First-principles data

r²SCAN run on non-crystalline In–Ga–Zn oxide with [In]:[Ga]:[Zn] = 1:2:1, O atom (neighbours Ga at 1.86 Å (which has 4 O), Zn at 2.08 Å (4 O), In at 2.15 Å (6 O), In at 2.42 Å (6 O); 2.62 Å from the defect) at an O vacancy holding one H (charge +1; as H on metal; the missing O was bonded to 1 In and 2 Ga; nearest metals Ga at 1.8 Å, In at 2.3 Å, Zn at 2.8 Å, Zn at 2.8 Å and Zn at 3.1 Å) (remark: not checked against measurements; a learned potential made the glass; without the cell's charged background, about 0.2 eV higher per unit of positive charge; with the core hole its sign may differ) finished: initial-state contribution to the O 1s binding energy shift from the average over O atoms in the defect-free film = 0.19 eV, O 1s binding energy shift without final-state effects, relative to the same atom in the absence of the defect = 0.27 eV
HSE06 on r2SCAN+rVV10 geometries run on wurtzite Al0.75Sc0.25N with Hf on 6.25% of the cation sites and compensating vacancies on 2.08% of the cation sites, (0001) film at +2% biaxial strain, one quasi-random Al32Sc12Hf3N48 cell, lowest unconstrained path found for polarization reversal in 48 formula units finished: calculated Eg (at the transition state) = 3.48 eV